Task: estimate the HSE06 on r2SCAN geometries result for a Ga atom (bonded to 5 O; 3.57 Å from the defect) at interstitial H (charge -1; as H on metal; nearest metals In at 1.8 Å, Ga at 2.3 Å, Ga at 2.5 Å, In at 3.0 Å and In at 3.1 Å) in amorphous In-Ga-O with In:Ga = 1:2 (remark: such values missed their lab check; a learned potential made the glass; usually not the lowest form at this charge).
Answer: ⁷¹Ga quadrupolar coupling constant C_Q -14.6 MHz

Task: estimate the PBEsol on r2SCAN+rVV10 geometries result for an orthorhombic (Pca2_1) Hf0.5Zr0.5O2(001) ferroelectric capacitor with Mo(110) electrodes at zero bias (8 cation planes thick, ordered alloy, bcc Mo strained to fit the film, abrupt single-domain model, polarization counted from cubic fluorite, with Sr in place of all the outermost cations and 1 O removed for each outermost cation at its top interface, at the top electrode) (remark: the same calculation in r2SCAN+rVV10 missed its lab check; includes any change in the interface's bonding).
Answer: change in electron Schottky barrier height on polarization reversal (P away from minus toward the electrode) -0.35 eV

Q: What does PBEsol ΔSCF on r2SCAN geometries give for the W_{Ga} defect in 3C-gallium phosphide (charge -1, atom: Ga with 4 P at 2.36 to 2.37 Å, 3.9 Å from the defect) (remark: such values missed their lab check, which had only other elements; one k-point can split like atoms by about 0.3 eV)?
A: The change in gallium 2p binding energy from its perfect-crystal value is -0.47 eV.

Task: estimate the RPBE//rev-vdW-DF2 result for the reaction NiCp(NO)* → Ni(Cp)* + NO* on Al/Ni-terminated NiAl(110) precovered with 12.8 Al per nm² (simulation cell of 0.94 nm² in the surface plane) (remark: the surface itself rearranges; it binds differently on the clean surface).
Answer: change in transition-state energy from the clean surface, with both energies relative to the gas -1.09 eV

Q: What does DFT-r2SCAN give for an O vacancy holding two H (charge +2) in In-Ga-Zn oxide (amorphous, 3:1:1 metal atomic ratio) (remark: not checked against measurements; a learned potential made the glass; without the cell's charged background, about 0.2 eV higher per unit of positive charge; with the core hole its sign may differ; some sites include a lasting rearrangement of the glass)?
A: The ΔBE(O 1s) (initial state, with defect minus without for the same atoms, mean over non-OH O at r ≤ 4 Å from the defect, 8-site average) is 0.12 eV, the ΔBE(O 1s) (initial state, with defect minus without for the same atoms, mean over non-OH O at r ≤ 4 Å from the defect, min over 8 sites) is -0.04 eV and the initial-state O 1s binding energy shift (averaged over non-hydroxyl O within 4 Å of the defect, relative to the same atoms in the defect-free structure, maximum of 8 sites) is 0.25 eV.

Q: What does r2SCAN with semicore states give for an O atom (bonded to 1 Ga and 3 Zn at 1.91 to 2.04 Å) in amorphous Ga-Zn-O with Ga:Zn = 1:1 (defect-free quenched configuration #3) (remark: such values missed their lab check; a learned potential made the glass)?
A: The NQCC C_Q for ¹⁷O is -1.97 MHz.

Task: estimate the DFT-PBEsol result for complex of one Si atom on an W site and one W vacancy in tungsten disilicide (WSi2) (I4/mmm) (remark: the same calculation in r2SCAN missed its lab check on diffusion in compounds; a lower path may exist; may not be converged with the cell's size).
Answer: activation energy for diffusion in the basal plane (formation + migration), stoichiometric crystal at 300 °C 10.12 eV and activation energy for diffusion along c (formation + migration), stoichiometric crystal at 300 °C 12.26 eV

Task: estimate the r2SCAN+rVV10 result for an F atom (bonded to 2 Hf of the surface) of reacted MoF6 (split into F4Mo (on Hf and O) and 2 × F (on Hf)) on clean m-HfO2(001) (coverage = 0.95/nm2) (remark: the surface is metastable, as it has a lower form; other products may be lower).
Answer: minimum F–Hf bond distance to the substrate 2.06 Å, largest F(adsorbate)–Hf(surface) bond distance 2.20 Å and height above the topmost non-hydrogen atom of the adsorbate-free surface 0.3 Å

Q: What does DD-PBE0 on HSE06 geometries give for the Rh_{C} defect in cubic diamond (carbon) (charge 0, spin 1/2, about C3v symmetry, nucleus: C with 3 C at 1.48 to 1.52 Å and 1 Rh at 1.83 Å, 3.09 Å from the atom with the most spin, mean of 3 alike)?
A: The isotropic ¹³C hyperfine coupling constant is 0.01 MHz, the ¹³C anisotropic hyperfine parameter b (A∥ = a + 2b) is 2.92 MHz and the Voronoi spin population of the atom is 0.029 electrons.

Q: What does DFT-PBEsol give for rutile TiO2 with 2 Y for Ti and 1 O vacancy in 8 formula units (lowest arrangement found, (110) film clamped to the lattice of IrO2, space group Cm) (remark: not checked against measurements; the rutile cell may be better seen as another phase, as it has trigonal-prismatic sites; the rutile cell is partly reconstructed; for one orientation of the dopants; the film keeps a shear from its dopants' order)?
A: The in-plane strain imposed via the basal lattice parameter (positive = tensile) is -5.80 % and the in-plane lattice-mismatch strain via c (negative if compressive) is 1.10 %.

Q: What does r2SCAN on r2SCAN+rVV10 geometries give for a surface Cl atom (bonded to Hf of the adsorbate; accepting an H bond from O; level with the adsorbate-free surface's top heavy atom) beside the adsorbed product of the step O-H* + Hf(NEtMe)4 → O-Hf(NEtMe)3* + HNEtMe on chlorinated α-Al2O3(0001) surface with 5.1 nm⁻² terminal Cl and 5.1 nm⁻² bridging OH (coverage = 0.73/nm2) (remark: the product may have lower forms)?
A: The net Bader charge of the chlorine atom in the ground state is -0.67 e and the Cl Bader charge (core-hole state, incl. hole charge) is 0.01 e.

Task: estimate the ωB97M-V//ωB97X-D3(BJ) result for the product complex of the gas-phase protolysis WH2Cp2 + CH3SH → WH2(CH3S)Cp + CpH (S = 0) (remark: not checked against measurements).
Answer: 298 K enthalpy referenced to the isolated reactants 23.8 kJ mol⁻¹

Task: estimate the DFT-HSE06 result for Sc on Al's site next to interstitial N in wurtzite AlN (P63mc) (charge 0, spin 1/2, about Cs symmetry, nucleus: Al with 4 N at 1.87 to 1.90 Å, 4.49 Å from the atom with the most spin, mean of 2 alike).
Answer: ²⁷Al nuclear quadrupole coupling constant (NQCC) 2.14 MHz, asymmetry of the EFG tensor 0.18, Voronoi spin population of the atom 0.005 electrons, net s-electron spin within the atom's projector augmented-wave sphere 0.002 electrons, integrated p spin density inside the atomic PAW sphere 0.003 electrons and d-orbital spin population in the atom's PAW sphere 0.001 electrons

Q: What does ωB97X-D3(BJ) give for an intermediate of the gas-phase protolysis Ti(N(CH3)2)3Cp + HCOOH → Ti(N(CH3)2)2(HCOO)Cp + HN(CH3)2 (multiplicity = 1, with the newly formed H-N bond, the pre-existing Ti-N bond and no other reacting bond)?
A: The S − S(separated reactants) at 298 K and 1 bar is -187.9 J/(mol K) and the Σq_Hirshfeld (atoms of reactant 1) is 0.46 e.

Q: What does PBEsol on HSE06 geometries give for Si on Ge's site next to Y on Ge's site in alpha-quartz GeO2 (P3121) (charge 0, spin 1/2, about C1 symmetry, nucleus: Ge with 4 O at 1.73 to 1.74 Å, 4.42 Å from the atom with the most spin) (remark: a lower, rearranged state exists; the isotropic part lacks core polarization)?
A: The isotropic component of the germanium-73 hyperfine tensor is 1.22 MHz and the b(⁷³Ge) (hyperfine tensor with A∥ = a + 2b) is -0.03 MHz.

Task: estimate the rev-vdW-DF2 result for the band of the rock of CH3 bonded to C (the 3rd highest in wavenumber of 3 such; one mode per cell) at the reacting site after the step O-H* + Mo(NtBu)2(NMe2)2 → O-Mo(NtBu)2(NMe2)* + HNMe2 on Q³ α-cristobalite SiO2(101) surface (4.9 SiOH nm⁻²) (lateral cell size 1.6 nm²) (remark: not checked against measurements; the product may have lower forms; less sure, as it couples to atoms that were held).
Answer: IR intensity per cell from the dynamic dipole normal to the surface 0.1 km/mol

Q: What does LAK on r2SCAN geometries give for an O atom (bonded to 3 In and 1 Ga; 3.17 Å from the defect) at an O vacancy (charge 0; the missing O was bonded to 2 In and 1 Ga; nearest metals Ga at 1.6 Å, In at 1.8 Å, In at 2.5 Å, In at 3.3 Å and In at 3.5 Å) in In-Ga-Zn oxide (amorphous, 4:1:1 metal atomic ratio) (remark: such values missed their lab check; a learned potential made the glass; the sign means little, as η is near 1)?
A: The NQCC C_Q for ¹⁷O is 1.95 MHz.

Q: What does optB88-vdW//rev-vdW-DF2 give for SiH3N(CH3)2 adsorbed on a silicon-terminated TaSi2(10-12) slab precovered with 7.9 bromine atoms per nm² (simulation cell of 1.53 nm² in the surface plane) (remark: the same calculation in rev-vdW-DF2 missed its lab check on clean surfaces; the surface itself rearranges; an adsorbed state may be short-lived; it may split as it lands; the layer has a lower arrangement that the search missed; may include a further rebuilding of the surface; it binds differently on the clean surface)?
A: The adsorption energy penalty vs. the clean surface (positive = weaker binding) is 0.94 eV.

Q: What does RPBE//rev-vdW-DF2 give for the reaction Ru(cymene)(tmm)* → Ru(tmm)* + cymene* on Ru(0001) precovered with 3.8 NH per nm² (1.59 nm² cell, cymene: p-cymene, tmm: trimethylenemethane) (remark: the path may rise further; only an estimate, as no saddle converged; the reactant is unbound in this method, so this means little)?
A: The activation energy from the adsorbed reactant is 0.90 eV.

Q: What does PBEsol with spin–orbit coupling + Landauer transport give for the boundary in a bicrystal of WC-type TaN twinned on (20-23) (remark: the same calculation in r2SCAN missed its lab check on pure metals' clean boundaries; a lower structure may exist; sensitive to the cell, as the crystal has few channels; may not be converged)?
A: The specific resistance is 258 fΩ m², the ⟨R⟩, average electron reflection probability is 80.4 % and the area-normalised Landauer conductance, G/A is 0.003113 ×10¹⁵ S/m².

Task: estimate the DFT-r2SCAN result for H_i in a-In-Ge-O (In:Ge = 5:1) (q = -1, d(H–In) = 1.98 Å, 1.99 Å, d_min(H···O) = 2.46 Å) (remark: a learned potential made the glass; this method's wavenumbers just missed their lab check).
Answer: harmonic ν_max of H 1112 cm-1 and QTAIM charge of H -0.46 e

Q: What does r2SCAN molecular dynamics give for a recoiling B atom in BN (F-43m) (bonded to 4 N, 184-atom cell at 0 K, kicked about 3° off [100], 53° from pointing at a bonded neighbour, on a line that passes 0.2 Å from the B atom 3.6 Å ahead, one trajectory after a recoil of 35.7 eV)?
A: The PKA displacement at t = 22.55 fs is 2.82 Å, the PKA displacement at t = 34.87 fs is 2.92 Å, the PKA displacement at t = 51.11 fs is 3.75 Å, the PKA displacement at t = 77.44 fs is 3.20 Å, the PKA displacement at t = 115.86 fs is 3.49 Å and the PKA displacement at t = 172.32 fs is 3.31 Å.

Q: What does DFT-r2SCAN give for an extra Ag atom in amorphous GeSe2 (charge +1, mean over cells' lowest sites) (remark: this method missed its lab check; a learned potential made the glass; the guest binds to a flaw of the glass in some cells)?
A: The shortest Ag–X distance (X = any atom) is 2.57 Å.

Q: What does PBEsol on r2SCAN+rVV10 geometries give for an isolated slab with 6 metal-atom layers built from bulk P21/c Hf0.5Zr0.5O2 in the (-111) orientation (plane-by-plane Hf–Zr alternation, no passivation, Ba_Hf ×1 and V_O ×1 per 44 Å², dopants in the outermost cation plane) (remark: the same calculation in r2SCAN+rVV10 missed its lab check)?
A: The E_seg of Ba referenced to the middle of the film, negative = favorable is -2.864 eV per Ba.

Q: What does rev-vdW-DF2 give for AlI2 adsorbed on Al-terminated Ni2Al3(10-11) (remark: some starts fell apart, so it may be short-lived)?
A: The net charge of the adsorbed species by Bader analysis is -0.80 e, the work-function difference between the surface with and without the adsorbate, one adsorbate per 1.21 nm² is 0.81 eV and the highest adsorbate normal-mode frequency (harmonic approximation) is 367 cm-1.

Q: What does HSE06 on r2SCAN geometries give for an O atom (bonded to 2 In, 1 Ga and 1 Zn; 3.47 Å from the defect) at interstitial H (charge +1; as a hydroxyl; nearest metals Ga at 2.3 Å, In at 2.6 Å, In at 2.7 Å, In at 2.9 Å and In at 2.9 Å) in In-Ga-Zn oxide (amorphous, 2:3:1 metal atomic ratio) (remark: such values missed their lab check; a learned potential made the glass)?
A: The NQCC C_Q for ¹⁷O is -2.61 MHz.

Task: estimate the rev-vdW-DF2 result for the reaction Ru(dmbd)(CO)3* → Ru(dmbd)(CO)2* + CO* on Al-terminated RuAl(100) precovered with 1.2 dmbd per nm² (1.61 nm² cell, dmbd: 2,3-dimethylbutadiene) (remark: this method missed its lab check on clean surfaces' barriers; the barrier may be far too high, as the path may not begin at the reactant's lowest pose; the saddle has no imaginary mode on a rigid slab).
Answer: activation energy from the adsorbed reactant 0.91 eV

Q: What does DFT-r2SCAN give for Mo replacing Ti at the coherent interface between C54-TiSi2(001) and O-terminated α-quartz SiO2(0001) (solute coverage of one atom per 0.59 nm², surface unit cells matched 1:1, relative rotation 0.1°, -2.9% and -3.4% strain on SiO2, a < b < c setting) (remark: this method missed its lab check; an idealized interface, with no sites tried inside the SiO2; the host has moments that may be an artifact; the conductor would break within itself first; the fracture surfaces are metastable; the bare oxygen-rich face may have a lower form)?
A: The Rice-Wang ΔW_sep per solute, solute retained on the cleaved TiSi2 surface (< 0 embrittling) is -0.14 eV and the ΔW_sep (solute on the TiSi2 fracture surface) is -0.04 J m-2.

Task: estimate the TASK result for missing O atom near the interface of amorphous HfO2 with amorphous Al2O3 (site with 2 Al and 1 Hf neighbors in amorphous Al2O3, 0.9 Å away from interface 1) (remark: one site in one model; shallow levels aren't counted; a lower structure may be missing).
Answer: stable charge state at the VBM of amorphous HfO2 2 e and equilibrium charge state at EF = EC in a-HfO2 0.00 e

Task: estimate the r2SCAN molecular dynamics result for the recoil ejection of SiBr from the surface of Si(111) with singly terminated top-layer atoms (7.8 per nm² carrying Br instead of H, any others keeping H) (16.16 eV center-of-mass recoil of SiBr along the outward normal, with its Si atom 2.23 Å below the highest atom and 3 Si-Si bonds to the substrate, cell area 1.15 nm², T = 0 K, one trajectory).
Answer: mag. moment on the SiBr (atomic spheres, 9.69 fs) 0.00 Bohr magnetons, mag. moment on the SiBr (atomic spheres, 19.92 fs) 0.00 Bohr magnetons, mag. moment on the SiBr (atomic spheres, 30.5 fs) 0.00 Bohr magnetons, mag. moment on the SiBr (atomic spheres, 41.6 fs) 0.25 Bohr magnetons, mag. moment on the SiBr (atomic spheres, 55.24 fs) 0.12 Bohr magnetons and mag. moment on the SiBr (atomic spheres, 67.69 fs) 0.11 Bohr magnetons

Q: What does LAK on r2SCAN geometries give for an O atom (bonded to 2 In and 2 Zn at 1.97 to 2.11 Å) in amorphous In-Zn-O with In:Zn = 2:1 (defect-free quenched configuration #7) (remark: such values missed their lab check; a learned potential made the glass; the sign means little, as η is near 1)?
A: The NQCC C_Q for ¹⁷O is -1.44 MHz.

Q: What does DD-r2SCAN give for Si_{Hf}-F_{O} in zircon-type hafnium silicate (ground-state structure at each charge state q) (remark: not checked against measurements)?
A: The relaxation volume of the defect with charge 0 is 2.1 Å^3.